First-principles data

Crystal; System; Functional; Remark; Log10 of the reaction probability per collision from the gas (300 °C, if the layer doesn't block it)
N₂H₄* → NH₂NH* + H* on Rh(111) precovered with 4.0 NH/nm²; supercell area of 1.01 nm²; harmonic transition-state theory on rev-vdW-DF2; "this method missed its lab check on clean surfaces' barriers; any barrier to entering the layer is left out"; -0.2